formula; space group; theory; result
PtIr₅W₂; No. 38; r²SCAN; "unscreened plasma energy of free electrons 4.09 eV; least unscreened plasma energy over polarisations 3.83 eV; sunlight absorbed by an opaque piece 39 %; daylight through a 10 nm film 12 %; width of hyperbolic range 0.00 eV; mean interband ε2 from 800 to 2500 nm 47"
CrCsP₂Se₆S; No. 5; HSE; calculated least direct gap 2.47 eV
Ga₂CdBr₂Cl₆; No. 147; r2SCAN+rVV10; "electron mass (in the ab plane) 0.51 m_e; electron mass (along c) 0.42 m_e"
Ti4Au2CN; P-3m1; r²SCAN; "field gradient Vzz (C) 0.10 ×10²¹ V/m²; field gradient's asymmetry (C) 0.00; field gradient Vzz (N) -0.37 ×10²¹ V/m²; field gradient's asymmetry (N) 0.00; quadrupole coupling size (N) 0.182 MHz; highest NQR line (N) 0.137 MHz"